copper (Cu) (Fm3̄m), N interstitial (Nᵢ), p(NH₃) = p(H₂) = 1 bar, assuming no compound formation by r2SCAN+rVV10 on rescaled r2SCAN geometries (remark: the same calculation in r2SCAN missed its lab check on heats of solution) -> log₁₀ solubility of N (N/host atomic ratio) at 100 °C -33.5, log₁₀ solubility of N (N/host atomic ratio) at 400 °C -18.0, log₁₀ solubility of N (N/host atomic ratio) at 800 °C -10.6
iridium (Ir) (Fm3̄m), N trapped at a vacancy, vacancies in thermal equilibrium, N₂ partial pressure of 1 bar, neglecting compound formation by PBEsol on rescaled r2SCAN geometries (remark: not checked against measurements) -> log₁₀ solubility of N (N/host atomic ratio) at 100 °C -53.3, log₁₀ solubility of N (N/host atomic ratio) at 400 °C -31.1, log₁₀ solubility of N (N/host atomic ratio) at 800 °C -20.8
titanium (Ti) (P6₃/mmc), N interstitial (Nᵢ), p(NH₃) = p(H₂) = 1 bar, assuming no compound formation by r2SCAN (remark: this method missed its lab check on heats of solution; beyond the dilute limit, so only a formal value) -> log₁₀ solubility of N (N/host atomic ratio) at 100 °C 49.3, log₁₀ solubility of N (N/host atomic ratio) at 400 °C 27.9, log₁₀ solubility of N (N/host atomic ratio) at 800 °C 18.1
nickel monoaluminide (NiAl) (Pm3̄m), N interstitial (Nᵢ), p(NH₃) = p(H₂) = 1 bar, assuming no compound formation by RPBE on rescaled r2SCAN geometries (remark: not checked against measurements) -> log₁₀ solubility of N (N/host atomic ratio) at 100 °C -30.4, log₁₀ solubility of N (N/host atomic ratio) at 400 °C -16.1, log₁₀ solubility of N (N/host atomic ratio) at 800 °C -9.3